DFT results

With DFT-r2SCAN, we obtain for tetragonal ReNiAl$_2$ [I4/mmm, #139] a shear modulus of 102 GPa and a Young's modulus of 261 GPa.
With r²SCAN+U, we obtain for monoclinic Cd$_2$VO$_3$(PO$_4$) [P2$_1$, #4] a shear modulus of 27 GPa and a Young's modulus of 70 GPa.
Calculations on hexagonal Pr$_3$Mg$_3$Cu$_2$Ag [P$\bar{6}$2m, #189] with DFT-PBE yield a shear modulus of 15 GPa and a Young's modulus of 42 GPa.
With r²SCAN+rVV10, we obtain for trigonal Tl$_3$LuNb$_2$O$_8$ [P$\bar{3}$m1, #164] a shear modulus of 24 GPa and a Young's modulus of 63 GPa.
With DFT-PBE, we obtain for hexagonal ReIr$_3$ [P6$_3$/mmc, #194] a shear modulus of 161.7 GPa and a Young's modulus of 422 GPa.
With DFT-r2SCAN, we obtain for tetragonal EuBi$_2$O$_4$Cl [P4/mmm, #123] a shear modulus of 37 GPa and a Young's modulus of 96 GPa.
Calculations on rhombohedral Nb$_5$W$_2$Re$_2$Sn [R$\bar{3}$m, #166] with DFT-r2SCAN yield a shear modulus of 99 GPa and a Young's modulus of 260 GPa.
Calculations on Zr4NiZn [I422] with DFT-r2SCAN yield a shear modulus of 15 GPa and a Young's modulus of 43 GPa.
Calculations on tetragonal Ba$_2$ZnI$_4$F$_2$ [P$\bar{4}$m2, #115] with DFT-r2SCAN yield a shear modulus of 9 GPa and a Young's modulus of 23 GPa.
With DFT-r2SCAN, we obtain for cubic Cs$_2$PbHgF$_6$ [Fm$\bar{3}$m, #225] a shear modulus of 17 GPa and a Young's modulus of 45 GPa.
Calculations on orthorhombic LiCuAl$_2$ [Cmcm, #63] (spin-restricted) with DFT-r2SCAN yield a shear modulus of 41 GPa and a Young's modulus of 103 GPa.
With r²SCAN+rVV10, we obtain for tetragonal La$_2$O$_2$Te [I4/mmm, #139] a shear modulus of 38 GPa and a Young's modulus of 98 GPa.
With DFT-PBE, we obtain for rhombohedral LuBiO$_4$ [R$\bar{3}$m, #166] a shear modulus of 67 GPa and a Young's modulus of 175 GPa.
Calculations on Ru2CrSb [Fm-3m] with DFT-r2SCAN yield a shear modulus of 98 GPa and a Young's modulus of 255 GPa.
Calculations on trigonal NiAuSb$_2$ [P$\bar{3}$m1, #164] with DFT-r2SCAN yield a shear modulus of 28.1 GPa and a Young's modulus of 77 GPa.
Calculations on cubic ordered Mg$_{0.5}$Zn$_{0.5}$Ir [Fm$\bar{3}$m, #225] with DFT-r2SCAN yield a shear modulus of 77 GPa and a Young's modulus of 205 GPa.
With DFT-r2SCAN, we obtain for HfOs2 [Fd-3m] a shear modulus of 94 GPa and a Young's modulus of 254 GPa.
Calculations on Nowotny–Juza LiZnAs with r²SCAN+rVV10 yield a shear modulus of 48 GPa and a Young's modulus of 115 GPa.
In experiments on BeAl2O4 (chrysoberyl), the shear modulus is 160 GPa (single crystal, 298 K, isotropic aggregate value). In experiments on BeAl2O4 (alexandrite, Pnma), the Young's modulus is 451 GPa. Calculations on cubic BeAl$_2$O$_4$ [Fd$\bar{3}$m, #227] with DFT-r2SCAN yield a shear modulus of 167 GPa and a Young's modulus of 402 GPa.
With DFT-PBE, we obtain for B2 LuIr [Pm$\bar{3}$m, #221] a shear modulus of 46 GPa and a Young's modulus of 125 GPa.
With DFT-r2SCAN, we obtain for hexagonal BaP$_2$N$_4$ [P6$_3$22, #182] a shear modulus of 87 GPa and a Young's modulus of 220 GPa.
With DFT-r2SCAN, we obtain for rhombohedral BiMg$_2$AlO$_6$ [R3, #146] a shear modulus of 90 GPa and a Young's modulus of 227 GPa.
With DFT-PBE, we obtain for orthorhombic Mo$_2$IrB$_2$ [Pnnm, #58] a shear modulus of 145 GPa and a Young's modulus of 375 GPa.
Calculations on Na2PdC2 [P-3m1] with r²SCAN+rVV10 yield a shear modulus of 21.6 GPa and a Young's modulus of 57 GPa.
With r²SCAN+rVV10, we obtain for monoclinic KAuI$_2$ [P2$_1$/c, #14] a shear modulus of 4 GPa and a Young's modulus of 11 GPa.
With DFT-r2SCAN, we obtain for rhombohedral Ce$_2$Rh$_3$Ga [R$\bar{3}$m, #166] a shear modulus of 45 GPa and a Young's modulus of 121 GPa.
With r²SCAN+rVV10, we obtain for monoclinic AgAuIn$_2$Se$_4$ [Pc, #7] a shear modulus of 11 GPa and a Young's modulus of 31 GPa.
Calculations on Ti5B4S3 [P-6m2] with DFT-PBE yield a shear modulus of 159 GPa and a Young's modulus of 372 GPa.
With DFT-r2SCAN, we obtain for HfAl2 [Fd-3m] a shear modulus of 107 GPa and a Young's modulus of 250 GPa.
With DFT-r2SCAN, we obtain for cubic NbNi$_2$Zn [Fm$\bar{3}$m, #225] a shear modulus of 51 GPa and a Young's modulus of 141 GPa.
Calculations on B2 ZrOs with DFT-r2SCAN yield a shear modulus of 110 GPa and a Young's modulus of 283 GPa.
With r²SCAN+U, we obtain for tetragonal FeSbO$_4$ [I4$_1$md, #109] a shear modulus of 103 GPa and a Young's modulus of 265 GPa.